a-InGaZnO$_4$ obtained at a quenching rate of 3 K ps⁻¹, Ga atom (bonded to 5 O; 2.74 Å from the defect) at interstitial H (charge +1; as a hydroxyl; nearest metals In at 2.3 Å, Zn at 2.4 Å, Zn at 2.4 Å, Ga at 2.7 Å and In at 2.8 Å) by DFT (r2SCAN) (remark: such values missed their lab check; a learned potential made the glass; includes a lasting rearrangement of the glass) -> gallium-71 quadrupolar coupling C_Q -7.1 MHz, quadrupole asymmetry parameter η 0.21